Within r2SCAN ΔSCF on r2SCAN+rVV10 geometries, a Cl atom (bonded to Zr of the surface; accepting 2 H bonds from O) of reacted HCl (split into Cl (on Zr) and H (on O)) on hydroxylated monoclinic ZrO2(-111), with 4.5 bridging OH per nm² (coverage 0.75 per nm²) (remark: not checked against measurements; other products may be lower) is found to have a Cl 2p3/2 binding energy minus that of Cl bonded to H in gaseous HCl of -4.50 eV, a Cl 2p3/2 BE shift, initial-state part (reference: Cl bonded to H in gas-phase HCl) of -1.84 eV and a screening term in ΔE_B(Cl 2p3/2) relative to H-bound Cl in HCl(g) of -2.66 eV.